DFT results

Formula  System  Method  Remark  Harmonic frequency [cm^-1]
alpha-cristobalite SiO2 (101) surface carrying 4.9 × 10¹⁴ single silanols/cm²  band of the O-H stretch of OH bonded to Si (one mode per cell) at the reacting site before the step O-SiMe3* + Sn(NMe2)4 → O-Sn(NMe2)3* + SiMe3(NMe2) (earlier: SiMe3(NMe2) binds at O-H and loses NMe2 as HNMe2), 1.6 nm² cell  PBEsol  such values missed their lab check in r2SCAN+rVV10  3652